| crystal | symmetry | theory | result |
|---|---|---|---|
| Sr2MgAl2 | Immm, #71 | r²SCAN | mean Sr Bader volume 23.3 Å^3; mean Mg Bader volume 15.1 Å^3; mean Al Bader volume 44.9 Å^3 |
| LiLaNp2O8 | Cmmm, #65 | r2SCAN+U | electron occupation of the 5f subshell per neptunium atom 3.6; band center ε_5f − E_VBM of occupied Np states -1.55 eV; electron occupation of the 2p subshell per oxygen atom 4.5; band center ε_2p − E_VBM of occupied O states -2.27 eV |